Computed values

MACE-MPA-0 (machine-learned potential) gives orthorhombic Ba4Pd (No. 43) a bulk modulus B of 12 GPa.

MACE-MPA-0 (machine-learned potential) predicts that monoclinic InBiS2 (No. 15) has a bulk modulus B of 61 GPa.

EAM (force field) predicts that rhombohedral Co5PdPt2 (No. 160) has a bulk modulus B of 203 GPa.

SevenNet-0 (machine-learned potential) gives RbScTe2 (P63/mmc) a bulk modulus B of 25 GPa.